[Fe(NH2OH)2(H2O)4]2+ (solvent: water), octahedral, quintet, ligand bound by 1 O on N and 1 amine N, protonated at O on N and amine N; ligand, in any protonation state: hydroxylamine; B3LYP-D4/C-PCM with 12 explicit outer waters; mean bond length from Fe to the ligand's O on N: 2.130 Å; mean bond length from Fe to the ligand's amine N: 2.243 Å; mean bond length from Fe to water: 2.171 Å; number of hydrogen bonds donated to the outer waters: 9; number of hydrogen bonds accepted from the outer waters: 6